Simulation summary

Cu6Ru6Nb3Ir (P3m1) by OFR2 (remark: doubtful: it includes the strain energy of another functional's geometry) → formation energy referenced to the P-3m1 phases of Cu3Ru3Ir2 and Cu3Ru3Nb2 21.73 meV per atom